Calculated properties

| Crystal | Symmetry | Theory | Calculated band gap [eV] | observed |
|---|---|---|---|---|
| AlF3 | P6322 | HSE06 | 10.41 | AlF3 (R-3c): band gap 11.0 eV (approximate value) |
| ZrRe2Si2 | I4/mmm | PBE | 0.00 | - |
| ScPtSn | Pnma | r2SCAN | 0.00 | - |
| GdMn2 | Cmcm | r2SCAN | 0.00 | - |
| Cs2ThF6 | Fm-3m | HSE06 | 8.06 | - |
| Pb2ZrTiO6 | Pmm2 | HSE06 | 3.42 | - |
| Cs2RbI3 | Cmcm | HSEsol | 4.66 | - |
| LiThON | Pnma | HSE06 | 4.05 | - |
| Ba4Fe3HfO12 | Cm | HSE06 | 2.16 | - |
| Li3LaCrN3 | R-3 | r2SCAN+rVV10 | 0.64 | - |
| double perovskite La2NiOsO6 | - | r2SCAN | 0.37 | - |
| Gd2Th5O13 | P1 | r2SCAN | 4.09 | - |